Simulation summary

Calculations on the reaction W((CH3)3CN)* → W* + (CH3)3CN* on W(110) with rev-vdW-DF2 yield a breaking W-C bond distance at the TS of 3.68 Å, an imaginary frequency of the transition state (magnitude, rigid slab) of 60 cm-1 and a ZPE correction to the forward barrier of 0.00 eV.